DFT results

[r²SCAN+rVV10] AlZnNOF6 [Pnma]: ρ_calc = 3.37 g/cm3, decomposition energy (negative if stable) = -9 meV atom⁻¹, crystal binding energy relative to isolated atoms = 4.35 eV atom⁻¹
[r2SCAN] K5O [Pmmn]: E_form = -0.56 eV atom⁻¹
[r²SCAN's bands fitted to HSE06's (with spin-orbit coupling)] IrPd3NaCs2Te6 [R-3m], temperature: 300, bands: hse06, carriers: holes, doping: 19: E_CBM − E_VBM of the bands used (HSE06+SOC) = 1.04 eV
[r²SCAN+rVV10] Au3BS3 [P-1]: mean atomic volume = 23.2 Å^3/atom
[PBEsol] Pd2Li2H5 [P4/mmm]: E_form = -0.38 eV atom⁻¹
[PBEsol] RuLa3NaO6 [R-3c]: magnetic moment = 0.00 μB/atom
[r²SCAN+rVV10] Si2OS3 [P-31m]: magnetic moment = 0.00 μB/atom
[a learned potential, on a structure that the potential relaxed and DFT didn't] VRuLa3N4 [Pnma]: volume after relaxation with a machine-learning interatomic potential instead of DFT = 16.23 Å^3/atom, MLIP formation energy (MLIP-relaxed structure, no DFT relaxation) = -0.958 eV atom⁻¹, ML-potential decomposition energy (negative if stable, structure relaxed by the potential and not by DFT) = 271 meV atom⁻¹
[r²SCAN+rVV10] AlZn2NaTe4 (1 0 1) surface [I-42m]: ionization energy = 5.14 eV
[r²SCAN+rVV10] 3C-silicon carbide [F-43m]: shear modulus G = 203 GPa, modulus of elasticity in tension = 470 GPa [experiment: shear modulus = 186 GPa (β), Young's modulus = 450 GPa (polycrystal, CVD, average of commercial grades)]
[r²SCAN+rVV10] W8Hg3Se16 (0001) surface [P-3m1]: ionization energy = 5.36 eV
[r2SCAN] Zn17La2 [R-3m]: ρ_calc = 7.46 g/cm3, decomposition energy (negative if stable) = -2 meV atom⁻¹, crystal binding energy relative to isolated atoms = 2.03 eV atom⁻¹, density of states at the Fermi level = 0.21 per eV per atom
[r2SCAN] SnNiTh [P63mc]: magnetic moment = 0.00 μB/atom
[PBEsol] BaZnBO3F [P-6]: magnetic moment = 0.00 μB/atom
[r2SCAN] Ba2Ge3O8 [P-3]: ρ_calc = 5.08 g/cm3, decomposition energy (negative if stable) = 109 meV atom⁻¹, crystal binding energy relative to isolated atoms = 5.20 eV atom⁻¹
[r²SCAN+rVV10] GaPHI [P3m1]: shear modulus G = 18 GPa, modulus of elasticity in tension = 44 GPa